According to r²SCAN, Ba₂Zn₁₅Al₂ (R3̄m) has a CIELAB lightness L* of 89, a CIELAB a* (+ red, − green) of 0.00, a b* (CIELAB color) of 0.00 and a chroma (C*ab) of 0.00. At the r²SCAN level, SrPd₂F₈ (C2/m) shows a hole effective mass along the c axis of 0.89 m0, a hole effective mass perpendicular to the bc plane of 17 m0 and a m*h,b of 31 m0. According to r²SCAN, Mg₄NiPt₃ (I4/mmm) has a volume per atom of 15.1 Å³ per atom. According to r²SCAN, Ag₆Au₅Ga (C2/m) has an Ag 4d projected DOS at the Fermi level (states/eV per Ag atom) of 0.041, an Au 5d projected DOS at the Fermi level (states/eV per Au atom) of 0.091, a Ga 4s projected DOS at the Fermi level (states/eV per Ga atom) of 0.16 and a Ga 4p projected DOS at the Fermi level (states/eV per Ga atom) of 0.46.